DFT results

We ran PBEsol on a neutral Br-on-Sb antisite in Ca3SbBr3 (Pm-3m) (28-atom cell, from the pure elements) and found that its defect formation energy is 0.7 eV.

When neutral V_Ru (site 1 of 2) in Al6CuNi3Ru2 (P4mm) (48-atom supercell, referenced to the pure elements) is calculated with r2SCAN+rVV10 (remark: doubtful), the defect formation energy is 1.6 eV.

We ran HSE06 on a neutral Pd vacancy in La2PdSi3 (Fmmm) (24-atom cell, from the pure elements) (remark: doubtful: it includes the strain energy of another functional's geometry) and found that its defect formation energy is 2.7 eV.

We ran r2SCAN on neutral V_Zn (next to 2 Se and 2 Te) in ZnHgSeTe (P1) (32-atom supercell, referenced to the pure elements) and found that its defect formation energy is 2.8 eV.

We ran TM on neutral V_Pt (site 1 of 4) in AuPt9Nb2 (P4/mmm) (24-atom supercell, referenced to the pure elements) (remark: doubtful: it includes the strain energy of another functional's geometry) and found that its defect formation energy is 1.7 eV.

We ran PET-OMAD-S (machine-learned potential) on neutral v_V in NbHfVC3 (P3m1) (24-atom supercell, referenced to the pure elements) and found that its defect formation energy is 6.1 eV.

When a neutral Pd vacancy (site 1 of 4) in HfZr2Pd4As4 (P1) (33-atom cell, from the pure elements) is calculated with PBEsol, the defect formation energy is 1.4 eV.

When neutral V_Zr in Pt2IrZr (P4/mmm) (32-atom supercell, referenced to the pure elements) is calculated with HSE06 (remark: doubtful: it includes the strain energy of another functional's geometry), the defect formation energy is 6.0 eV.